Simulation summary

one adsorbed Ir atom on a (111)-oriented Ag substrate compressed by 3% along both in-plane directions
functional: RPBE
remark: the same calculation in r2SCAN+rVV10 missed its lab check on metal adatoms; functionals disagree on its spin
Eb of the adatom relative to the free atom (negative = bound): -2.596 eV

single Au atom adsorbed on monolayer 1T-SnS2
functional: DFT (PBEsol)
remark: the same calculation in r2SCAN+rVV10 missed its lab check on metal adatoms
Eb of the adatom relative to the free atom (negative = bound): -2.320 eV

lone Ti adatom on Ti(0001) strained biaxially by −3%
functional: DFT (PBEsol)
remark: the same calculation in r2SCAN+rVV10 missed its lab check on metal adatoms; the program warned about an electronic state; the clean slab's structure differs between functionals
Eb of the adatom relative to the free atom (negative = bound): -5.290 eV

a single Ta adatom on Au(111) under 1.5% of biaxial compression
functional: r2SCAN+rVV10
remark: this method missed its lab check on metal adatoms; the adatom is metastable, as it's lower once it enters or rearranges the surface
Eb of the adatom relative to the free atom (negative = bound): -4.302 eV

one adsorbed Ni atom on a (110)-oriented Ta substrate compressed by 3% along both in-plane directions
functional: r2SCAN+rVV10
remark: this method missed its lab check on metal adatoms
Eb of the adatom relative to the free atom (negative = bound): -4.989 eV

lone Si ad-atom on Rh(100)
functional: RPBE
remark: not checked against measurements
Eb of the adatom relative to the free atom (negative = bound): -6.141 eV

single tungsten adatom on Mo(110) whose surface layer is a quarter Cu
functional: RPBE
remark: the same calculation in r2SCAN+rVV10 missed its lab check on metal adatoms; the added element's arrangement is assumed
Eb of the adatom relative to the free atom (negative = bound): -5.958 eV

one gallium atom adsorbed on the bare (0001) face of β-phase Si3N4
functional: r2SCAN+rVV10
remark: this method missed its lab check on metal adatoms; the adatom is metastable, as it's lower once it enters or rearranges the surface; the surface is metastable, as it has a lower form
Eb of the adatom relative to the free atom (negative = bound): -3.165 eV

lone C ad-atom on Os(0001)
functional: r2SCAN+rVV10
remark: not checked against measurements
Eb of the adatom relative to the free atom (negative = bound): -7.697 eV

single Au atom adsorbed on monolayer 1T-HfS2
functional: HSE06+D3(BJ)//r2SCAN+rVV10
remark: the same calculation in r2SCAN+rVV10 missed its lab check on metal adatoms; the program warned about an electronic state; may depend on the cell and k-mesh
Eb of the adatom relative to the free atom (negative = bound): -1.042 eV

individual Na adatom on a bare (-111)-oriented monoclinic ZrO2 substrate
functional: HSE06+D3(BJ)//r2SCAN+rVV10
remark: the same calculation in r2SCAN+rVV10 missed its lab check on metal adatoms
Eb of the adatom relative to the free atom (negative = bound): -0.974 eV

lone Nb ad-atom directly on TiC(100), with no layer in between
functional: RPBE
remark: the same calculation in r2SCAN+rVV10 missed its lab check on metal adatoms
Eb of the adatom relative to the free atom (negative = bound): -4.209 eV

lone Fe ad-atom directly on MgO(100), with no layer in between
functional: r2SCAN+rVV10
remark: this method missed its lab check on metal adatoms
Eb of the adatom relative to the free atom (negative = bound): -1.708 eV

single tungsten adatom on Al(111) whose surface layer is a quarter Ta
functional: RPBE
remark: the same calculation in r2SCAN+rVV10 missed its lab check on metal adatoms; the adatom is metastable, as it's lower once it enters or rearranges the surface; the added element's arrangement is assumed
Eb of the adatom relative to the free atom (negative = bound): -4.047 eV

single Zr atom adsorbed on monolayer 1T-ZrS2
functional: DFT (PBEsol)
remark: the same calculation in r2SCAN+rVV10 missed its lab check on metal adatoms
Eb of the adatom relative to the free atom (negative = bound): -6.705 eV

one Mn adatom on unpassivated Si(100) with buckled Si–Si dimers in a p(2×2) arrangement
functional: DFT (PBEsol)
remark: the same calculation in r2SCAN+rVV10 missed its lab check on metal adatoms; the adatom is metastable, as it's lower once it enters or rearranges the surface; functionals disagree on its spin
Eb of the adatom relative to the free atom (negative = bound): -3.614 eV

a single Re adatom on Cu(111)
functional: RPBE
remark: the same calculation in r2SCAN+rVV10 missed its lab check on metal adatoms
Eb of the adatom relative to the free atom (negative = bound): -2.284 eV

lone Mn ad-atom on Pd(111)
functional: RPBE
remark: the same calculation in r2SCAN+rVV10 missed its lab check on metal adatoms; the slab's magnetism may be an artefact
Eb of the adatom relative to the free atom (negative = bound): -3.131 eV

lone Rh ad-atom on Mg(0001)
functional: RPBE
remark: the same calculation in r2SCAN+rVV10 missed its lab check on metal adatoms
Eb of the adatom relative to the free atom (negative = bound): -4.023 eV

single Ag adatom on monolayer h-BN under 3% of biaxial tension
functional: rev-vdW-DF2
remark: the same calculation in r2SCAN+rVV10 missed its lab check on metal adatoms
Eb of the adatom relative to the free atom (negative = bound): -0.203 eV

single In atom adsorbed on monolayer 1T-PtSe2
functional: HSE06+D3(BJ)//r2SCAN+rVV10
remark: the same calculation in r2SCAN+rVV10 missed its lab check on metal adatoms; D3's coefficients switch near this geometry; may depend on the cell and k-mesh
Eb of the adatom relative to the free atom (negative = bound): -1.824 eV